Computed values

InGa2Sb3 (Imm2), +2% biaxial strain in the (001) plane, other dimensions held
functional: PBE+D3(BJ)
strain energy: 7.654 meV/atom
mean biaxial stress (tension positive): 1.882 GPa